Computed values

crystal, space group, system, theory, independent-particle refractive index in the long-wavelength limit, independent-particle birefringence Δn in the long-wavelength limit
HfO3Pb, #161, "gap: HSE06, wavelength: 589, thickness: 500", "r²SCAN with independent particles and HSE06's gap, at long wavelengths", 2.29, 0.018